Computed values

crystal & case & functional & E$_{strained}$ − E$_{unstrained}$ [meV atom⁻¹] & uniaxial stress (+ tensile, − compressive) [GPa] \\
\hline
B2 NiMn & -3% [111] uniaxial strain & MEAM (force field) & 8.126 & -7.604 \\